Within MACE-MPA-0 (machine-learned potential), Ba2Cu3AuP8 (C2) is found to have a maximum phonon frequency at Γ (simulation cell) of 357.3 cm^-1 and a mixing energy relative to BaAu2P4 and BaCu2P4 in the Fddd structure of 2.146 meV atom⁻¹. LiTa3O8 (P21/c) was studied in r²SCAN, where its maximum phonon frequency at Γ (simulation cell) equals 924.8 cm^-1. Within SevenNet-0+D3(BJ) (machine-learned potential), Ba3SiS2O3 (R3m) is found to have a maximum phonon frequency at Γ (simulation cell) of 855.1 cm^-1. K2O6IBr (R3m) was studied in DFT-LDA, where its maximum phonon frequency at Γ (simulation cell) equals 732.5 cm^-1. K2LiAg3V2O8 (P-4) was studied in MACE-MPA-0+D3(BJ) (machine-learned potential) (remark: doubtful: it relaxed to a cell whose proportions differ from the given one's by over 8%), where its maximum phonon frequency at Γ (simulation cell) equals 791.1 cm^-1 and its mixing energy relative to KAg2VO4 and KLi2VO4 in the I-42m structure equals 7.045 meV atom⁻¹. Within r²SCAN, InGa3As2Sb2 (Fmm2) is found to have a maximum phonon frequency at Γ (simulation cell) of 241.6 cm^-1 and a mixing energy relative to Ga2AsSb and In2AsSb in the P-4m2 structure of 10.45 meV atom⁻¹. Within PBEsol+D4, Ba3SiS3O2 (Cmm2) is found to have a maximum phonon frequency at Γ (simulation cell) of 893.3 cm^-1. Within SevenNet-l3i5 (machine-learned potential), BaSrLa2F10 (I4/mmm) is found to have a maximum phonon frequency at Γ (simulation cell) of 437.5 cm^-1. Within PET-OMAD-S (machine-learned potential), Sb2WO6 (C2/m) is found to have a maximum phonon frequency at Γ (simulation cell) of 916.0 cm^-1. Within PET-OMAD-S (machine-learned potential), Cs3RbGe2Cl6Br2 (Amm2) is found to have a maximum phonon frequency at Γ (simulation cell) of 243.9 cm^-1. Within HSE, TaIr2RuSi2 (I4mm) is found to have a maximum phonon frequency at Γ (simulation cell) of 471.2 cm^-1 and a mixing energy relative to TaRu3Si2 and TaIr3Si2 in the P4/mmm structure of -116.8 meV atom⁻¹. Within PET-OMAD-S (machine-learned potential), MgCd5La8Ge2 (I4/mmm) is found to have a maximum phonon frequency at Γ (simulation cell) of 184.3 cm^-1 and a mixing energy relative to Mg3La4Ge and Cd3La4Ge in the P4/mmm structure of -0.402 meV atom⁻¹. La4PoTe3 (Pm-3m) was studied in PET-MAD-S 1.6 (machine-learned potential), where its maximum phonon frequency at Γ (simulation cell) equals 136.9 cm^-1 and its mixing energy relative to LaPo and LaTe in the Fm-3m structure equals 15.66 meV atom⁻¹. CsKSiF2Br2Cl2 (F222) was studied in GGA-PBEsol, where its maximum phonon frequency at Γ (simulation cell) equals 834.1 cm^-1 and its mixing energy relative to Cs2SiF2Br2Cl2 and K2SiF2Br2Cl2 in the Fmmm structure equals 10.16 meV atom⁻¹. Within SevenNet-0 (machine-learned potential), Hf6TiMnPd4 (I4mm) (remark: not the ground state) is found to have a maximum phonon frequency at Γ (simulation cell) of 211.5 cm^-1 and a mixing energy relative to Hf3TiPd2 and Hf3MnPd2 in the P4mm structure of 2.229 meV atom⁻¹. Within SevenNet-0 (machine-learned potential), InAlSe2 (C2/m) is found to have a maximum phonon frequency at Γ (simulation cell) of 394.9 cm^-1.